DFT results

[a mean-field microkinetic model on r2SCAN+rVV10//rev-vdW-DF2 (worse than guessing on published processes)] thermal (plasma-free) ALD of Rh on Rh(111), Rh(acac)(CO)2 + (CH3)2NNH2 chemistry, doses: 10 Pa for 2 s then 100 Pa for 10 s, with 5 s purges, acac: acetylacetonate (remark: this model missed its lab check; the model has no sink for the precursor's carbon, so any that stays limits growth; the slab's lower magnetic state isn't used; unlimited, CVD-like growth from an endless supply of gas, with solid C favoured): net Rh growth per cycle at 400 °C = 18 atoms/nm²